Simulation summary

1. ZrO2 (space group P42/nmc), interstitial Si, with the pure elements as reservoirs: HSE (remark: a lower state may be missing; the guest may have taken a host atom's site; not checked against measurements) formation energy at the VBM for charge state 0 6.11 eV
2. GaSb (space group F-43m), 90° Shockley partial, Burgers vector 1/6⟨112⟩, line along ⟨110⟩, glide plane (111), core structure: glide set, with the double-period reconstruction, dipole array with cores 21 Å apart: dielectric-dependent r2SCAN hybrid on r2SCAN geometries (remark: not checked against measurements) average line energy of the Ga- and Sb-terminated dislocation cores, sum of core, elastic strain and fault terms 0.436 eV/Å